DFT results

compound; functional; remark; reaction energy for separately adsorbed reactants and products [eV]
the reaction Ru(OH)* + H* → Ru* + H2O* on Ru(0001); r2SCAN+rVV10//rev-vdW-DF2; this method puts whole depositions too far uphill; 0.90
surface reaction between MoOCl4* and BH2* giving MoOCl3* and BH2Cl* on molybdenum (110); rev-vdW-DF2; this method puts whole depositions too far uphill; -0.14